Calculated properties

α-cristobalite SiO2(101) surface with 4.9 single silanol groups per nm², band of the antisymmetric Hf-O stretch of O bonded to C and Hf (one mode per cell) at the reacting site after the step O-H* + Hf(OMe)4 → O-Hf(OMe)3* + MeOH, slab model with a cell area of 1.6 nm² by DFT-PBEsol (remark: such values missed their lab check in r2SCAN+rVV10; the product may have lower forms; less sure, as it couples to atoms that were held) → harmonic vibrational wavenumber ν̃ 460 cm⁻¹
diamond cubic Si [Fd-3m], C on Si's site next to Zn on Si's site, charge 0, C3v symmetry, local vibrational mode: the 2nd highest of 2 by DFT-r2SCAN (remark: a nearby empty level may soften the modes too much; another spin is lower in r2SCAN; less sure, as it changed much in a smaller cell) → ω_harm 537 cm⁻¹
β-phase Si3N4 (0001) surface with areal densities of 6.0 NH2/nm² and 6.0 NH/nm², loss peak (mostly the bend of NH bonded to two Si) in the infrared difference spectrum (after less before, reacting groups only, field normal to the surface, 20 cm-1 line width) of the step N-H* + SiH2I2 → N-SiH2I* + HI, slab model with a cell area of 1.5 nm² by r²SCAN+rVV10 (remark: such values missed their lab check in r2SCAN+rVV10; the product may have lower forms) → harmonic vibrational wavenumber ν̃ 1221 cm⁻¹
4H-SiC [P63mc], interstitial C, 4H polytype, charge -1, Cs symmetry, local vibrational mode: the 2nd highest of 4 by DFT-r2SCAN → ω_harm 1052 cm⁻¹, harmonic LVM frequency (defect carbon as ¹³C instead of ¹²C) 1019 cm⁻¹
hydroxylated α-Al2O3(0001) surface with 15.3 bridging OH groups per nm², band of the rock of CH3 bonded to Si (mixed with the antisymmetric Si-C stretch of CH3 bonded to Si; the 3rd highest in wavenumber of 3 such; 2 modes per cell) at the reacting site after the step O-H* + SiMe3(NMe2) → O-SiMe3* + HNMe2, slab model with a cell area of 1.4 nm² by DFT-PBEsol (remark: such values missed their lab check in r2SCAN+rVV10; the product may have lower forms) → intensity-weighted mean harmonic frequency 638 cm⁻¹
OH/H-terminated Ge(100)-(2×1) (one of each per dimer, all OH on the same side of the dimer row), band of the O-H stretch of OH bonded to Ge (2 modes per cell) at the reacting site after the step O-H* + MoO2Cl2 → O-MoO2Cl* + HCl, slab model with a cell area of 1.3 nm² by rev-vdW-DF2 (remark: the product may have lower forms) → intensity-weighted mean harmonic frequency 3636 cm⁻¹
(-111)-oriented monoclinic HfO2 with a bare surface, band of the rock of CH3 bonded to N (the highest in wavenumber of 3 such; one mode per cell) at the reacting site after the step SiMe3(NMe2) → SiMe3* + NMe2*, slab model with a cell area of 1.3 nm² by rev-vdW-DF2 (remark: such values missed their lab check in r2SCAN+rVV10; the product may have lower forms) → harmonic vibrational wavenumber ν̃ 1168 cm⁻¹
(10-10) face of AlN whose topmost Al atoms each carry one NH2 and whose topmost N atoms each carry one H, band of the scissor of NH2 bonded to Al (6 modes per cell) at the reacting site before the step N-H* + MoO2Cl2 → N-MoO2Cl* + HCl, slab model with a cell area of 0.9 nm² by DFT-PBEsol → intensity-weighted mean harmonic frequency 1489 cm⁻¹
bare Ru(0001) surface, band of the in-plane vibration of H bonded to three Ru (4 modes per cell) at the reacting site after the step H2 → H* + H* (H2 dissociates at a bond to H), slab model with a cell area of 1.0 nm² by rev-vdW-DF2 (remark: such values missed their lab check in r2SCAN+rVV10; the product may have lower forms) → intensity-weighted mean harmonic frequency 773 cm⁻¹
c-indium(III) oxide, fluorine-nitrogen pair (FO–NO), charge 0, C1 symmetry, local vibrational mode: the only one by RPBE at r²SCAN's lattice (remark: its lab check passed, but had no case like this) → ω_harm 675 cm⁻¹
boron nitride [F-43m], hydrogen interstitial defect (H_i), charge -1, C3v symmetry, local vibrational mode: the 2nd highest of 2, a bend or wag of H across its bond to B, 2-fold degenerate by PBEsol at r²SCAN's lattice → ω_harm 1873 cm⁻¹
Si0.5Ge0.5(100)-(2×1), with one H on each dimer atom, band of the bend of SiH bonded to two Ge and Si (2 modes per cell) at the reacting site before the step Si-H* + MoO2Cl2 → Si-MoO2Cl* + HCl, 1.2 nm² cell by DFT-PBEsol (remark: one random arrangement of the alloy) → intensity-weighted mean harmonic frequency 577 cm⁻¹
gaseous GaFBr2, name: dibromofluorogallium by ωB97X-D3(BJ) → harmonic vibrational wavenumber (mode 1 of 6, in increasing order) 85 cm⁻¹, harmonic vibrational wavenumber (mode 2 of 6, in increasing order) 145 cm⁻¹, harmonic vibrational wavenumber (mode 3 of 6, in increasing order) 154 cm⁻¹, harmonic vibrational wavenumber (mode 4 of 6, in increasing order) 281 cm⁻¹, harmonic vibrational wavenumber (mode 5 of 6, in increasing order) 381 cm⁻¹, harmonic vibrational wavenumber (mode 6 of 6, in increasing order) 707 cm⁻¹